Within r2SCAN+rVV10, single Cd adatom on a free-standing h-BN monolayer containing a divacancy (as adsorbed) is found to have a Bader charge of Cd of 0.63 e, a Hirshfeld magnetic moment of Cd of 0.00 μ_B, a total magnetic moment of 0 μ_B, a shortest Cd–N distance d_min of 2.02 Å and a shortest Cd–B distance d_min of 2.14 Å.